## Y4PtCd [F-43m]
r2SCAN results
compression modulus: 63 GPa

## TlZn3GaO6 [R3m]
r2SCAN results
compression modulus: 158 GPa

## Sr2RhO4 [I4/mmm]
r2SCAN results
compression modulus: 141 GPa

## Fe2(PO4)Cl [C2/c]
r2SCAN+U results
compression modulus: 94 GPa

## α-La2WO6
r2SCAN results
compression modulus: 129 GPa

## NaAgGa2O4 [P21]
r2SCAN results
compression modulus: 93 GPa

## orthorhombic LaVO3
r2SCAN results
compression modulus: 180 GPa

## Ga4Sb2O9 [Pbam]
r2SCAN results
compression modulus: 108 GPa

## 1T-PtS2
r2SCAN+rVV10 results
compression modulus: 50 GPa

## Zr3Co8Cu [R3m]
r2SCAN results
compression modulus: 164 GPa

## CaAgVO4 [Pnma]
r2SCAN results
compression modulus: 60 GPa

## Ba4Tm6O13 [Iba2]
r2SCAN results
compression modulus: 106 GPa

## MgRuSn2 [Cmcm]
r2SCAN results
compression modulus: 93 GPa

## La3TlC [Pm-3m]
r2SCAN results
compression modulus: 59 GPa

## HfTiAl [P63/mmc]
PBEsol results
compression modulus: 120 GPa

## Gd2AsO5 [P-1]
r2SCAN results
compression modulus: 78 GPa